First-principles data

Si(110), with one H on each top Si atom versus amorphous SiO2 with 4.1 OH per nm², initial uptake of AsH3 with no inhibitor, precursor pressure at the surface 10 Pa
functional: transition-state theory on rev-vdW-DF2//r2SCAN+rVV10 (no better than guessing on published processes)
remark: this method missed its lab check on sticking probabilities; first steps on ideal surfaces, not a film's selectivity; one patch of a glass that a learned potential made; the limits are for a further step that takes 1 s or no time; the slab has a lower form; this approach missed its lab check on selectivity
lower limit of log10 of the uptake rate on H-terminated Si(110) over that on SiO2 (400 °C): 0.4
lower limit of log10 of the uptake rate on H-terminated Si(110) over that on SiO2 (500 °C): 0.4
lower limit of log10 of the uptake rate on H-terminated Si(110) over that on SiO2 (600 °C): 0.4
upper limit of log10 of the uptake rate on H-terminated Si(110) over that on SiO2 (400 °C): 3.2
upper limit of log10 of the uptake rate on H-terminated Si(110) over that on SiO2 (500 °C): 2.8
upper limit of log10 of the uptake rate on H-terminated Si(110) over that on SiO2 (600 °C): 2.5